Computed values

tetragonal LiIr₃ (P4/mmm), at the lattice parameters of Ir₃Zn by r2SCAN → mean distance to the nearest neighbour 2.687 Å, mean distance from the Li site to its 12 nearest neighbours 2.720 Å
orthorhombic Hg₂MgS₃ (Immm), at the lattice parameters of MgCd₂S₃ by r2SCAN → mean distance to the nearest neighbour 2.648 Å, mean distance from the Hg site to its 6 nearest neighbours 2.722 Å
trigonal GaIn₂AsSb₂ (P3m1), +1.5% equibiaxial strain in (0001), other strain components zero by r2SCAN → mean distance to the nearest neighbour 2.698 Å, shortest distance from In to its first shell of neighbours 2.652 Å, longest distance from In to its first shell of neighbours 2.863 Å
KSe (P-6m2), on the lattice of RbSe by r2SCAN → mean distance to the nearest neighbour 2.978 Å, mean distance from the K site to its 6 nearest neighbours 3.517 Å
trigonal Ga₃AlP₄ (P3m1), strained +5.4% in shear between [0001] and [11̄00] by HSE06 → mean distance to the nearest neighbour 2.355 Å, shortest distance from Ga to its first shell of neighbours 2.352 Å, longest distance from Ga to its first shell of neighbours 2.382 Å
CdHg2In3Sb3Se3 (Cm), on the lattice of CdHg2In3Sb3S3 by r2SCAN → mean distance to the nearest neighbour 2.652 Å, mean distance from the Se site to its 4 nearest neighbours 2.695 Å
tetragonal HgRb₂SiSe₄ (I4̄2m), at the lattice parameters of K₂HgSiSe₄ by HSE06 → mean distance to the nearest neighbour 2.614 Å, mean distance from the Rb site to its 14 nearest neighbours 3.655 Å
trigonal Mo₃TiSe₂Te₆ (P3m1), uniaxial strain ∥ [11̄00]: +2%, transverse dimensions constant by r2SCAN+rVV10 → mean distance to the nearest neighbour 2.672 Å, shortest distance from Ti to its first shell of neighbours 2.538 Å, longest distance from Ti to its first shell of neighbours 2.800 Å
tetragonal PtCo₂Ti (P4/mmm), -2.25% equibiaxial strain in (001), other strain components zero by r2SCAN (remark: doubtful) → mean distance to the nearest neighbour 2.553 Å, shortest distance from Co to its first shell of neighbours 2.553 Å, longest distance from Co to its first shell of neighbours 2.615 Å
rhombohedral Ga₃BiTe₆ (R3m), at the lattice parameters of BiSb₃Te₆ by r2SCAN+rVV10 → mean distance to the nearest neighbour 2.905 Å, mean distance from the Ga site to its 6 nearest neighbours 2.945 Å
InGa2Zn (P4/mmm), on the lattice of InGa2Sn by r2SCAN → mean distance to the nearest neighbour 3.109 Å, mean distance from the Zn site to its 14 nearest neighbours 3.310 Å
orthorhombic GaZr₃ (Pmmn), at the lattice parameters of Ti₃Ga by r2SCAN → mean distance to the nearest neighbour 2.735 Å, mean distance from the Zr site to its 12 nearest neighbours 2.855 Å
tetragonal Co₂YGe₂ (I4/mmm), +3% equibiaxial strain in (001), other strain components zero by r2SCAN → mean distance to the nearest neighbour 2.509 Å, shortest distance from Ge to its first shell of neighbours 2.349 Å, longest distance from Ge to its first shell of neighbours 2.645 Å
orthorhombic HgMg₃S₄ (Cmmm), strained +5.4% in shear between [100] and [010] by HSE06 → mean distance to the nearest neighbour 2.614 Å, shortest distance from Mg to its first shell of neighbours 2.586 Å, longest distance from Mg to its first shell of neighbours 2.675 Å
orthorhombic YSeI (Pmmn), -3% equibiaxial strain in (001), other strain components zero by HSE06+D3 → mean distance to the nearest neighbour 2.836 Å, shortest distance from I to its first shell of neighbours 3.001 Å, longest distance from I to its first shell of neighbours 3.001 Å
rhombohedral V₂Ta₂C₃ (R3m), at the lattice parameters of Ta₂Nb₂C₃ by r2SCAN → mean distance to the nearest neighbour 2.170 Å, mean distance from the V site to its first shell of neighbours 2.166 Å
orthorhombic Ag₃Cu₂ (Immm), at the lattice parameters of Au₂Ag₃ by r2SCAN → mean distance to the nearest neighbour 2.780 Å, mean distance from the Cu site to its 12 nearest neighbours 2.893 Å
orthorhombic BaSi₆N₈O (Imm2), -3.6% equibiaxial strain in (001), other strain components zero by r2SCAN → mean distance to the nearest neighbour 1.721 Å, shortest distance from Ba to its first shell of neighbours 2.773 Å, longest distance from Ba to its first shell of neighbours 2.773 Å
orthorhombic NiAuY (Imma), at the lattice parameters of YPtNi by r2SCAN → mean distance to the nearest neighbour 2.703 Å, mean distance from the Au site to its 12 nearest neighbours 2.845 Å
orthorhombic TaSi₂ (Fddd), strained +4.5% in shear between [100] and [001] by r2SCAN → mean distance to the nearest neighbour 2.525 Å, shortest distance from Ta to its first shell of neighbours 2.579 Å, longest distance from Ta to its first shell of neighbours 3.323 Å
In4SbAs5 (Imm2), on the lattice of In4GaAs5 by r2SCAN → mean distance to the nearest neighbour 2.587 Å, mean distance from the Sb site to its 4 nearest neighbours 2.735 Å
PtZnAg2 (P4mm), on the lattice of PtAuAg2 by r2SCAN → mean distance to the nearest neighbour 2.739 Å, mean distance from the Zn site to its 12 nearest neighbours 2.797 Å
tetragonal Ni₂RhSc (P4/mmm), at the lattice parameters of ScRhPt₂ by r2SCAN → mean distance to the nearest neighbour 2.776 Å, mean distance from the Ni site to its 12 nearest neighbours 2.793 Å
YGa3 (Pm-3m), on the lattice of YAl3 by r2SCAN → mean distance to the nearest neighbour 2.998 Å, mean distance from the Ga site to its 12 nearest neighbours 2.998 Å